* tetragonal Cu1 Ga1 Pt2 in P4/mmm, No. 123: WC E_form -0.5 eV/atom
* orthorhombic C1 Cr1 N1 Ti3 in Amm2, No. 38: HSE06 hybrid DFT (remark: doubtful: it includes the strain energy of another functional's geometry) E_form -0.8 eV/atom
* orthorhombic Cl2 H5 N1 in Imm2, No. 44: r²SCAN+rVV10 (remark: doubtful: it includes the strain energy of another functional's geometry) E_form -0.7 eV/atom
* GeIrF6 in R-3: r2SCAN meta-GGA E_form -1.8 eV/atom
* Mn5Fe in Cm: PET-OMat-S (machine-learned potential) E_form 0.0 eV/atom
* TlSe-type In0.5Ga0.5Se, started as I4/mcm: SCAN (remark: doubtful: it includes the strain energy of another functional's geometry) E_form -0.5 eV/atom
* L21 Ni2CuSn: DFT-LDA (remark: doubtful: it includes the strain energy of another functional's geometry) E_form -0.1 eV/atom
* monoclinic Se2 Sn1 Te2 Zr1 in P2/m, No. 10: r²SCAN+rVV10 E_form -0.8 eV/atom
* tetragonal O6 Ru1 Sr2 Zr1 in P4/mmm, No. 123: SevenNet-l3i5 (machine-learned potential) E_form -2.5 eV/atom
* Cr3Ni in Pm-3n: MS-PBEl E_form 0.2 eV/atom
* tetragonal Ge1 Ta1 V1 in I4/mmm, No. 139: DFT (PBEsol) E_form -0.2 eV/atom
* cubic Al2 O1 Ti6 in Fm-3m, No. 225: r2SCAN meta-GGA E_form -0.9 eV/atom
* cubic Fe1 Ni1 Ta1 Ti1 in F-43m, No. 216: DFT (PBEsol) E_form -0.3 eV/atom
* trigonal H6 Li1 Mn1 Na2 in P-3m1, No. 164: HSE06 hybrid DFT (remark: doubtful: it includes the strain energy of another functional's geometry) E_form -0.2 eV/atom
* orthorhombic Fe7 Ni1 in Pmmm, No. 47: DFT-LDA (remark: doubtful: it includes the strain energy of another functional's geometry) E_form 0.1 eV/atom
* cubic Cr1 Fe3 in Pm-3n, No. 223: RPA@PBEsol (remark: doubtful: it includes the strain energy of another functional's geometry) E_form 0.0 eV/atom
* tetragonal Ca1 Mo1 S4 in I41/a, No. 88: r2SCAN meta-GGA E_form -1.0 eV/atom
* trigonal Al1 As2 Ga2 Sb1 in P3m1, No. 156: HSE06 hybrid DFT E_form -0.4 eV/atom
* orthorhombic Ni3 Zr2 in Cmce, No. 64: DFT-LDA (remark: doubtful: it includes the strain energy of another functional's geometry) E_form -0.4 eV/atom
* hexagonal Pd2 Te1 in P63/mmc, No. 194: MS2 (remark: doubtful: it includes the strain energy of another functional's geometry) E_form -0.3 eV/atom
* tetragonal Ge1 Sb3 Zr2 in P-4m2, No. 115: DFT-LDA (remark: doubtful: it includes the strain energy of another functional's geometry) E_form -0.7 eV/atom
* monoclinic Cd3 Se5 Te1 Zn3 in C2/m, No. 12: PET-MAD-S 1.6 (machine-learned potential) E_form -0.5 eV/atom
* orthorhombic Ni2 Pd1 Ta1 in Pmmn, No. 59: DFT (PBEsol) E_form -0.4 eV/atom
* orthorhombic ordered Al0.5Ga0.5B2 in Fddd, No. 70: HSE06 hybrid DFT (remark: doubtful: it includes the strain energy of another functional's geometry) E_form 0.2 eV/atom
* orthorhombic Mg1 Sc3 Se1 in Cmmm, No. 65: WC (remark: doubtful: it includes the strain energy of another functional's geometry) E_form -0.5 eV/atom
* SrLaVO4 in I4mm: HSE06 hybrid DFT (remark: doubtful: it includes the strain energy of another functional's geometry) E_form -3.1 eV/atom
* monoclinic Cr1 Nb1 Si6 Ta4 in P2/m, No. 10: r²SCAN+rVV10 E_form 0.0 eV/atom
* Bi4As2Te3 in P-3m1: r²SCAN+D3(BJ) E_form -0.1 eV/atom
* tetragonal Ag1 Ca2 Ga4 Pd3 in P-4m2, No. 115: DFT (PBEsol) E_form -0.6 eV/atom
* tetragonal As1 Ca4 Cl1 S2 in I4/mmm, No. 139: PET-OMAD-S (machine-learned potential) E_form -2.0 eV/atom
* Pb2Mg5S4Se3 in R3m: PET-MAD-S 1.6+D3(BJ) (machine-learned potential) E_form -1.3 eV/atom
* PdAgCuS4 in Imma: BEEF-vdW E_form -0.1 eV/atom